* CsMgP in P4/nmm: a fit to the RPA's screening (on r2SCAN's bands) screening parameter μ 1.16 Å⁻¹
* LiBaCl3 in R-3c: a fit to the RPA's screening (on r2SCAN's bands) screening parameter μ 1.31 Å⁻¹
* ordered BeSe$_{0.6}$S$_{0.4}$ in Cmc2$_{1}$: a fit to the RPA's screening (on r2SCAN's bands) screening parameter μ 1.29 Å⁻¹
* NaBeN in P63/mmc: a fit to the RPA's screening (on r2SCAN's bands) screening parameter μ 1.31 Å⁻¹
* Rb$_{2}$SbBrCl$_{4}$ in C2: a fit to the RPA's screening (on r2SCAN's bands) screening parameter μ 1.13 Å⁻¹
* K2Tl4(CO3)3 in Cm: a fit to the RPA's screening (on r2SCAN's bands) screening parameter μ 1.22 Å⁻¹
* Zn$_{2}$Si$_{2}$As$_{3}$P in C2: a fit to the RPA's screening (on r2SCAN's bands) screening parameter μ 1.23 Å⁻¹
* 1T-SnSe2 in P-3m1: a fit to the RPA's screening (on r2SCAN's bands) screening parameter μ 1.22 Å⁻¹